Simulation summary

a single Ru adatom on Ru(0001) under 3% biaxial compressive strain was studied in r2SCAN+rVV10 (remark: functionals disagree on its spin), where its distance to the nearest Ru atom (at its lowest site) equals 2.42 Å, its height above the clean surface's outermost atom (at its lowest site) equals 1.88 Å, its Bader charge (at its lowest site) equals 0.04 e, its magnitude of its Hirshfeld spin moment (at its lowest site) equals 1.69 μB and its energy in the hcp hollow less that in the fcc hollow equals -0.265 eV.